Simulation summary

1. zincblende InSb, point defect Sr_{In}: DD-RSH-CAM distance from the Sr atom to its nearest neighbour, Sb (charge 0) 3.09 Å, displacement of the Sr atom from the lattice site (charge 0) 1.33 Å, distance from the Sr atom to its nearest neighbour, Sb (charge -1) 3.08 Å, displacement of the Sr atom from the lattice site (charge -1) 2.25 Å